Calculated properties

With harmonic transition-state theory on RPBE//rev-vdW-DF2, we obtain for the reaction MoH2Cp2* → MoH2(cyclo[CCHCHCHCH])(Cp)* + H* on Mo(110) precovered with 11.4 O per nm² (1.75 nm² surface supercell) (remark: the layer has a lower arrangement that the search missed; the barrier may be far too high, as the path may not begin at the reactant's lowest pose; may be too fast, as any rise to the separated fragments isn't counted) a log10 γ (reaction probability per gas-phase collision with the surface, no blocking by the layer, 300 °C) of -14.1. With harmonic transition-state theory on RPBE//rev-vdW-DF2, we obtain for the conversion of surface-bound CH3CH(CH3)OH to surface-bound CH3CH(CH3)O and one H adatom on Ru(0001) with acac preadsorbed at an areal density of 2.5 nm⁻² (1.59 nm² cell, acac: acetylacetonate) (remark: the barrier may be too high, as the path starts above the reactants' lowest state; any barrier to entering the layer is left out; may be too fast, as any rise to the separated fragments isn't counted) a log10 γ (reaction probability per gas-phase collision with the surface, no blocking by the layer, 300 °C) of -14.3. With harmonic transition-state theory on RPBE//rev-vdW-DF2, we obtain for N2H4* → NH2NH* + H* on Cp-precovered Ir(111) (1.9 Cp/nm²) (1.61 nm² surface supercell) (remark: the layer has a lower arrangement that the search missed; any barrier to entering the layer is left out) a log10 γ (reaction probability per gas-phase collision with the surface, no blocking by the layer, 300 °C) of -8.5. Calculations on the reaction Rh(acac)3* → Rh(CH3C(O)CHC(CH2)O)(acac)2* + H* on Rh(211) precovered with 0.6 CH3 per nm² (1.78 nm² cell, acac: acetylacetonate) with harmonic transition-state theory on RPBE//rev-vdW-DF2 (remark: any barrier to entering the layer is left out; may be too fast, as any rise to the separated fragments isn't counted) yield a log10 γ (reaction probability per gas-phase collision with the surface, no blocking by the layer, 300 °C) of -20.0.